First-principles data

Q: What does HSEsol give for a sheet of indium sulfide InS (using the InSe cell parameters)?
A: The electron affinity is 4.6 eV.

Q: What does RPBE give for CuAl3 (C2/m) (+2.4% uniaxial strain along [100])?
A: The lowest optical phonon at the zone centre (negative if imaginary) is 106.0 cm⁻¹.

Q: What does PBE give for GaAl5P6 (Cm)?
A: The volume is 21 Å³/atom.

Task: estimate the PET-OMat-S (machine-learned potential) result for orthorhombic tungsten sulfide WS3 (No. 74).
Answer: volume 20 Å³/atom

As measured, CaSi2 (R-3m) has a formation enthalpy of -151.04 kJ/mol.
Task: estimate the PBEsol result for EuGe2-type CaSi2.
Answer: energy of formation -0.4 eV/atom

Q: What does PBE give for cubic Fe-Pd compound FePd (No. 221) (remark: not the ground state)?
A: The volume is 14 Å³/atom.

Q: What does PBEsol give for tetragonal Nb4CN2 (No. 139) (biaxially strained by -1.5% in the (001) plane)?
A: The density of states within about 0.2 eV of the Fermi level is 0.472 states/eV per atom.

Experiment gives TiS2 (P-3m1) a band gap of 0.17 eV (1T).
Task: estimate the SCAN result for trigonal titanium sulfide TiS2 (No. 164).
Answer: calculated band gap 0.0 eV

Task: estimate the LDA result for CaPbTi2O6 (Pmm2) (-2.25% uniaxial strain along [010]) (remark: doubtful: it includes the strain energy of another functional's geometry).
Answer: energy relative to the unstrained cell 1.800 meV/atom

Q: What does TPSS give for tetragonal Th-Au-Al compound ThAu2Al2 (No. 129)?
A: The density of states within about 0.2 eV of the Fermi level is 0.401 states/eV per atom.

Task: estimate the PBEsol result for Na2CuCl3 (P-3m1) (at 6 GPa).
Answer: volume 17 Å³/atom

Task: estimate the PBEsol result for rhombohedral ordered In0.6Ga0.4P (No. 160).
Answer: lattice constant a 4.031 Å, lattice constant c 49.57 Å, density 4.563 g/cm³, mean distance to the nearest neighbour 2.429 Å, shortest distance from In to its first shell of neighbours 2.503 Å and longest distance from In to its first shell of neighbours 2.545 Å

Q: What does rev-vdW-DF2 give for HgGeSb2Te5 (P3m1)?
A: The calculated band gap is 0.0 eV.

Task: estimate the MACE-MPA-0 (machine-learned potential) result for monoclinic scandium aluminum oxide ScAlO3 (No. 12) (-3% [010] uniaxial strain, lateral dimensions fixed).
Answer: energy relative to the unstrained cell 10.32 meV/atom and uniaxial stress, positive in tension -10.71 GPa

Task: estimate the r2SCAN result for WMoO6 (P21) (-3% biaxial strain in the (001) plane).
Answer: longest distance from W to its first shell of neighbours 2.193 Å

Task: estimate the PBE result for cubic ordered Ta0.5Nb0.5Co2 (No. 216) (-2.4% uniaxial strain parallel to [001]).
Answer: density 11.25 g/cm³, mean distance to the nearest neighbour 2.481 Å, shortest distance from Ta to its first shell of neighbours 2.735 Å, longest distance from Ta to its first shell of neighbours 2.902 Å and mean transverse strain 0.797 %